First-principles data

C in Fd-3m, ordered alloy with Sn on 1 of 16 C sites, neutral C15Sn cell of symmetry F-43m, in tension along [111], other stresses relaxed | DFT-r2SCAN | d$_{min}$(C–C) at peak stress (neighbor pairs of the unstrained lattice) 1.53 Å | max. C-C interatomic distance at max. stress (zero-strain neighbor list) 1.93 Å | shortest C–Sn bond length at peak stress among bonds present in the unstrained crystal 1.89 Å | max. C-Sn interatomic distance at max. stress (zero-strain neighbor list) 1.90 Å